Simulation summary

Compound & Space group & Case & Functional & Result \\
\hline
orthorhombic Sc2GaAl & Pmma & - & r2SCAN & electrons per atom (filled shells, Sc 3d) 2.0; band centre from the Fermi level (filled shells, Sc 3d) -1.96 eV; electrons per atom (filled shells, Ga 4s) 1.2; band centre from the Fermi level (filled shells, Ga 4s) -6.82 eV; electrons per atom (filled shells, Ga 4p) 2.4; band centre from the Fermi level (filled shells, Ga 4p) -2.73 eV \\
monoclinic Ba3Sc2Sb4 & C2/m & - & r2SCAN+rVV10 & volume 37.2 Å³ per atom \\
orthorhombic YAlSn & Cmcm & - & r2SCAN & volume 23.6 Å³ per atom \\
rhombohedral Mg4Pd2Ag & R-3m & - & r2SCAN & shear modulus 28.4 GPa; Young's modulus 75.4 GPa; Poisson ratio 0.33; density 5.44 g/cm³; hydrostatic bulk modulus 72.8 GPa; universal anisotropy index 0.06 \\
cubic CoAsTe & P213 & - & HSE06 & calculated band gap 1.03 eV \\
triclinic Sr(H2SO4)(HSO4)2 & P-1 & - & HSE06 & calculated band gap 8.09 eV \\
monoclinic Ba2PaN3 & C2/m & - & r2SCAN & mean Bader basin volume (Ba) 24.7 Å³; mean Bader basin volume (Pa) 17.5 Å³; mean Bader basin volume (N) 16.6 Å³ \\
orthorhombic Ba2Rh5Sn4 & Fmmm & - & r2SCAN & absorption of a small sphere in water (400 to 700 nm) 22 μm²/μm³; absorption of a small sphere in water (700 to 1350 nm) 5.5 μm²/μm³ \\
monoclinic ZrV(PO4)2 & C2/m & - & r2SCAN+U & mean Bader basin volume (Zr) 10.2 Å³; mean Bader basin volume (V) 10.5 Å³; mean Bader basin volume (P) 2.8 Å³; mean Bader basin volume (O) 14.6 Å³ \\
tetragonal TiTaRhIr & I-4m2 & - & r2SCAN & formation energy -0.70 eV per atom \\
monoclinic Mg8RhGa2 & C2/m & - & r2SCAN & unscreened plasma energy of free electrons 5.07 eV; least unscreened plasma energy over polarisations 4.75 eV; lowest plasmon 12.46 eV; plasmonic quality −ε1/ε2 at 633 nm 0.44; sunlight absorbed by an opaque piece 31 %; daylight through a 10 nm film 16 % \\
tetragonal gallium(III) sulfide (Ga2S3) & I41md & - & r2SCAN+rVV10 & field gradient Vzz (Ga) -5.86 ×10²¹ V/m²; field gradient's asymmetry (Ga) 0.57; quadrupole coupling size (Ga) 24.2 MHz; highest NQR line (Ga) 12.8 MHz \\
monoclinic K2PbUCl8 & P2/m & - & HSE06 & sizes of the largest moments within atomic spheres (U) 1.86 μB \\
rhombohedral Li4Tb3ErS8 & R-3m & - & r2SCAN & volume 20.4 Å³ per atom \\
tetragonal Cr4Mn3 & I4/mmm & - & r2SCAN & plasma frequency 3.40 eV; rms Fermi velocity 3.85 ×10⁵ m/s; resistivity times mean free path 17.6 ×10⁻¹⁶ Ω m²; lowest plasma frequency 3.22 eV; highest plasma frequency 3.48 eV; resistivity times mean free path along best axis 17.2 ×10⁻¹⁶ Ω m² \\
tetragonal Nb5Ru4Si4 & I4/m & Ru-99 Mossbauer data & r2SCAN & isomer shift against Ru metal (Ru) -0.10 mm/s; quadrupole coupling (Ru) 0.28 mm/s; field gradient Vzz (Ru) 3.64 ×10²¹ V/m²; field gradient's asymmetry (Ru) 0.30 \\